Calculated properties

According to DFT-r2SCAN, the AuZrHf(1 0 1) surface (I4mm, #107) (Zr termination above Hf) has a work function φ of 3.55 eV. According to DFT-r2SCAN, the (110) surface of MnAl12 (Im-3) (ending in Al over 2 Al) has a work function φ of 4.59 eV.